DFT results

Formula & Space group & Method & Remark & Result \\
\hline
CaPuV2O8 (calcium plutonium vanadium oxide) & I-4m2, tetragonal & r2SCAN & - & magnetic moment per atom 0.33 μB per atom \\
F2 O1 Sb2 Sr2 Ti2 & I4/mmm, tetragonal & r2SCAN & With all its spins parallel, the crystal lies 31 meV per spin above this order in r2SCAN, which is far more than in the model. So its spins don't follow the model, and none of these values can be relied on & average titanium spin moment with its induced spin polarisation included 0.67 μ_B \\